formula, space group, system, theory, remark, result
wurtzite GaN, P63mc, "B on Ga's site next to Mn on Ga's site, charge 0, spin 2, about C1 symmetry, nucleus: Ga with 4 N at 1.94 to 1.96 Å, 3.24 Å from the atom with the most spin", PBEsol on HSE06 geometries, the isotropic part lacks core polarization, isotropic ⁶⁹Ga hyperfine coupling a 18.7 MHz; axial ⁶⁹Ga hyperfine coupling b (A∥ = a + 2b) 1.39 MHz
monoclinic HfO2(-111) bearing 2.3 terminal OH and 2.3 bridging OH per nm² (hydroxylated), -, "reaction O-H* + GeF4 → O-GeF3* + HF (first ligand exchange), computational cell spanning 1.31 nm^2", RPBE//r2SCAN+rVV10, r2SCAN+rVV10 missed its lab check on barriers; other bonds change too, "activation barrier (from the adsorbed state) 0.74 eV; overall barrier (largest rise from any state to a later one, desorption included) 0.74 eV"
"amorphous multicomponent oxide with In, Ga and Zn cations in a mole ratio of 1:1:4", -, "O atom (bonded to 4 Zn; 3.93 Å from the defect) at an O vacancy holding one H (charge +1; as H on metal; the missing O was bonded to 1 In and 2 Zn; nearest metals Zn at 1.7 Å, Zn at 1.7 Å, Zn at 2.8 Å, In at 3.0 Å and In at 3.3 Å)", r2SCAN, "such values missed their lab check; a learned potential made the glass; includes a lasting rearrangement of the glass; the sign means little, as η is near 1", quadrupole coupling C_Q of ¹⁷O -2.80 MHz; field-gradient asymmetry η 0.97
single Ta adatom at a triangular-microfacet step edge (B step) on the (111) face of Ir, -, -, RPBE, the same calculation in r2SCAN+rVV10 missed its lab check on barriers, "hopping barrier on the upper terrace 0.537 eV; hopping barrier along the step's foot 0.780 eV; barrier for descending the step by a hop, from its upper edge 0.942 eV; Ehrlich-Schwoebel barrier by a hop (descent saddle less terrace saddle) 0.507 eV; barrier for descending the step by exchange, from its upper edge 0.426 eV; Ehrlich-Schwoebel barrier by exchange (descent saddle less terrace saddle) -0.009 eV"